Formula	Symmetry	Functional	Hole effective mass m<sub>h</sub>* harmonically averaged over directions [m₀]
CuAg<sub>2</sub>TaSSe<sub>3</sub>	Cm, No. 8	mBJ	1.127